First-principles data

- α-quartz SiO2(10-10) with 7.6 vicinal silanols per nm², surface O atom (bonded to H and Si; accepting an H bond from O, donating an H bond to O; level with the surface's top heavy atom; one of 5 alike): r2SCAN on r2SCAN+rVV10 geometries ground-state q_Bader(O) -1.50 e, net Bader charge of the core-ionized oxygen atom, core-hole charge included -1.03 e